Simulation summary

Task: estimate the r2SCAN+rVV10 result for SiMe3(NEt2) adsorbed on amorphous HfO2 with 6.7 OH per nm² (adsorbed without dissociation, 0.84/nm²) (remark: not checked against measurements; one small patch, and a learned potential made the glass).
Answer: adsorption energy (negative if bound) -1.11 eV

Task: estimate the r2SCAN+rVV10 result for SiMe3F adsorbed on amorphous SiO2 with 4.1 OH per nm² (coverage 0.69 per nm², intact) (remark: this method missed its lab check; one small patch, and a learned potential made the glass; the surface is metastable, as it has a lower form).
Answer: adsorption energy (negative if bound) -0.85 eV

Q: What does RPBE//rev-vdW-DF2 give for Ir(EtCp)(chd) adsorbed on Ir(211) (chd: 1,3-cyclohexadiene) (remark: the same calculation in rev-vdW-DF2 missed its lab check)?
A: The adsorption energy (negative if bound) is -1.91 eV and the formation energy (against Ir(s), CH4(g) and H2(g)) is 13.96 eV.

Q: What does ωB97M-V//r2SCAN+rVV10 give for H2O on GaAs(100)-(2×2) whose top layer is As dimers, each capped by one H (adsorbed without dissociation, 0.78/nm²) (remark: not checked against measurements)?
A: The adsorption energy (negative if bound) is -0.38 eV.